r2SCAN gives Pt2PdTi2 (P4/mbm, No. 127) a mean Bader charge (Ti) of 1.60 e, a mean Bader charge (Pd) of -0.40 e and a mean Bader charge (Pt) of -1.40 e.
r2SCAN gives SnAu3Ca2 (Fmmm, No. 69) a states at Fermi level with spin-orbit coupling of 0.30 per eV per atom.
r2SCAN predicts that Ni7Pd (P-6m2) has a resistivity times mean free path along worst axis of 7.22 ×10⁻¹⁶ Ω m² and a spin polarisation of current of 29 %.
r2SCAN+U predicts that Sr2MnTaO6 (P21/c) has a sizes of spin moments (with spin-orbit coupling, Mn) of 3.31 μB.
r2SCAN+rVV10 gives BiSnPdBa (Cmcm, No. 63) an interband ε2 (3 eV) of 8.2 and an interband ε2 (5 eV) of 6.7.
r2SCAN gives IrAlSr4O8 (P2_1/c, No. 14) a states at the Fermi level per eV per atom of its element (Sr 4d) of 0.027, a states at the Fermi level per eV per atom of its element (Al 3p) of 0.005, a states at the Fermi level per eV per atom of its element (Ir 5d) of 1.33 and a states at the Fermi level per eV per atom of its element (O 2p) of 0.14.
r2SCAN predicts that Ag6MgSr2 (P-3m1, No. 164) has a reflectance (450 nm) of 74 %, a reflectance (550 nm) of 80 %, a reflectance (633 nm) of 80 % and a reflectance (650 nm) of 80 %.
r2SCAN predicts that Al8PdTi2 (P4/mmm, No. 123) has a plasma frequency of 3.81 eV, a rms Fermi velocity of 4.18 ×10⁵ m/s, a resistivity times mean free path of 15.5 ×10⁻¹⁶ Ω m², a lowest plasma frequency of 2.71 eV, a highest plasma frequency of 4.26 eV and a resistivity times mean free path along best axis of 13.1 ×10⁻¹⁶ Ω m².
r2SCAN predicts that NiCoBaGe2 (I-4m2, No. 119) has a mean Bader charge (Ba) of 1.29 e, a mean Bader charge (Co) of -0.08 e, a mean Bader charge (Ni) of -0.27 e and a mean Bader charge (Ge) of -0.47 e.
r2SCAN gives GaZn3Ca2Ge4 (P-4m2, No. 115) (remark: elastically unstable) an elastic constant (C11) of 77.6 GPa, an elastic constant (C12) of 80.6 GPa, an elastic constant (C13) of 34.6 GPa, an elastic constant (C33) of 141 GPa, an elastic constant (C44) of 36.7 GPa and an elastic constant (C66) of 19.7 GPa.
r2SCAN gives Ga3Pd4Ca2 (Cmce, No. 64) a resistivity times mean free path along worst axis of 22.9 ×10⁻¹⁶ Ω m².
r2SCAN gives CaIrSn (P4/nmm) a states at the Fermi level per eV per atom of its element (Ca 3d) of 0.44, a states at the Fermi level per eV per atom of its element (Ir 5d) of 0.34, a states at the Fermi level per eV per atom of its element (Sn 5s) of 0.017 and a states at the Fermi level per eV per atom of its element (Sn 5p) of 0.39.